Computed values

According to r²SCAN with HSE06 band edges, Sr-site La in SrAgSF (P4/nmm) (at the chemical potential limit most favorable to the defect) (remark: further charges may be stable; The perfect crystal gains by a distortion that a defect or a carrier set off in another calculation, so it is probably unstable at 0 K, and these numbers are for the undistorted form) has a ΔE_f(q = +1) with the Fermi energy at the VBM of -0.98 eV and a ΔE_f(q = 0) with the Fermi energy at the VBM of 1.32 eV.

According to r²SCAN+rVV10, a self-trapped electron in YCuTe2 (P3m1) (remark: no self-trapped carrier was found) has a self-trapping energy of 0.00 eV.

At the DD-RSH-CAM level, N-site O in GaN (remark: further charges may be stable) shows a (+/0) donor level above the valence band of 3.60 eV and a (+/0) donor level below the conduction band of 0.03 eV. Experiment gives GaN (P63mc) a defect level below the conduction band of 32.6 meV (for O, donor, tentative impurity identification, optical measurements) and a defect level below the conduction band of 33.2 meV, or 0.0332 eV (for O, donor, N site, residual impurity, freestanding GaN substrate, magneto-optics and two-electron photoluminescence).

According to DFT-r2SCAN, the dilute limit of La doping in MgAg2In (Fm-3m) (remark: it replaces Mg; with a chemical potential of -0.46 eV for the replaced atom) has an enthalpy of solution from the pure element of -0.21 eV.

At the DFT-r2SCAN level, a neutral Zr vacancy in ZrCuSi2 (P4/nmm) (Zr-rich) shows a defect formation energy without geometry optimisation of 5.19 eV and a total magnetic moment change ΔM of 0.0 Bohr magnetons.

According to DFT-HSE06, Mg migration by the interstitial mechanism in AlN (P63mc) (wurtzite, charge +2) has a migration energy for two-dimensional diffusion in the (0 0 1) plane of 1.84 eV.

According to DFT-HSE06, interstitial H in chromatite (CaCrO4) has a (+/0) donor level above the valence band of 2.17 eV and a (+/0) donor level below the conduction band of 1.52 eV.

According to DFT-HSE06, the F-vacancy pair (F_O–V_O) in MgO (remark: at or just beyond a band edge in HSE06) has a (+/0) donor level above the valence band of 6.58 eV and a (+/0) donor level below the conduction band of -0.04 eV.

According to DFT-HSE06, B-site Si in Bi3B5O12 (Pnma) (4c site (0.2, 0.25, 0.99)) has a (+/−) transition level above the valence band of 3.95 eV and a (+/−) transition level below the conduction band of 0.75 eV.

At the DFT-HSE06 level, the (001) face of CsBa2Cr2F11 (I4/mmm) (outermost layer a half layer of CsF, subsurface Cr, from the bulk band edges) shows an EA of 1.26 eV.

According to r²SCAN+rVV10, the (11-1) face of Ag2GeTe3 (Cc) (outermost layer Ag, subsurface Ag and Te, from the bulk band edges) has an EA of 4.95 eV.

According to r²SCAN+rVV10, the (11-1) face of AgInSeS (Cc) (outermost layer Ag, subsurface S, from the bulk band edges) has an E_vac − E_VBM of 5.80 eV.

At the DFT-r2SCAN level, the (001) face of double perovskite Ca2InOsO6 (outermost layer 2 O, subsurface InOs, from the bulk band edges) shows an EA of 3.87 eV.

At the r²SCAN with HSE06 band edges level, Ta-site Ga in B-Ta2O5 (C2/c) (remark: further charges may be stable) shows a number of singly occupied orbitals in the 0 charge state of 0.00, a number of singly occupied orbitals in the -1 charge state of 1 and a number of singly occupied orbitals in the -2 charge state of 0.00.

At the DFT-HSE06 level, a vacancy on the vanadium sublattice in sulvanite Cu3VS4 (P-43m) (remark: further charges may be stable) shows a (0/−) acceptor level above the valence band of 0.75 eV, a (0/−) acceptor level below the conduction band of 1.28 eV, a (−/2−) double acceptor level above the valence band of 1.53 eV and a (−/2−) double acceptor level below the conduction band of 0.51 eV.

According to r²SCAN with HSE06 band edges, interstitial Ti in TiO2-II (at the chemical potential limit most favorable to the defect) (remark: further charges may be stable) has a ΔE_f(q = +4) with the Fermi energy at the VBM of -11.91 eV, a ΔE_f(q = +3) with the Fermi energy at the VBM of -8.89 eV, a ΔE_f(q = +2) with the Fermi energy at the VBM of -5.76 eV and a ΔE_f(q = +1) with the Fermi energy at the VBM of -2.29 eV.